| Crystal | Space group | System | measured | Theory | Remark | Top optical phonon [cm-1] |
|---|---|---|---|---|---|---|
| LuGaGe | P-6m2 | - | - | MACE-MPA-0 (machine-learned potential) | without LO-TO splitting | 268 |
| cubic NbC | - | +0.8% isotropic strain within the (001) plane | unstrained NbC (Fm-3m): zone-centre TO phonon 17 THz (zone-centre optical mode, TO and LO not distinguished) | PBE | without LO-TO splitting | 526 |
| InAlSe3 | R32 | - | - | PBE | without LO-TO splitting | 276 |
| B2 RuSi | - | +1.5% isotropic strain within the (110) plane | - | PET-MAD-S 1.6 (machine-learned potential) | without LO-TO splitting | 258 |